| Formula | Symmetry | System | Functional | Result |
|---|---|---|---|---|
| LuNi2Ga2C | I4/mmm | - | PBE | volume 15.0 Å³ per atom |
| CoFe | P-6m2 | -0.5% (0001) biaxial strain | SevenNet-l3i5 (machine-learned potential) | lowest zone-center optical phonon frequency (negative if imaginary) 134.8 cm-1 |
| ZrSnSe4 | Cmmm | at 6 GPa | r2SCAN | density of states N(E) averaged over approximately EF ± 0.2 eV 0.121 states/eV per atom |
| PtNi4Cu5 | P4/mmm | - | r2SCAN | volume 11.5 Å³ per atom |